First-principles data

Crystal & Method & Remark & Cr height above the top atomic layer in charge state +1 [angstrom] & Bader charge of the Cr atom in charge state +1 [e] & Spin magnetic moment per supercell, charge state 0 [μB] & d$_{NN}$(Cr–Se), q = 0 [angstrom] & Cr height above the top atomic layer in charge state 0 [angstrom] & Bader charge of the Cr atom in charge state 0 [e] \\
\hline
chromium ad-atom on a free-standing InSe sheet one layer thick & HSE & such sites, shapes and spins missed their lab check & 1.33 & 0.78 & 4 & 2.46 & 0.56 & 0.79 \\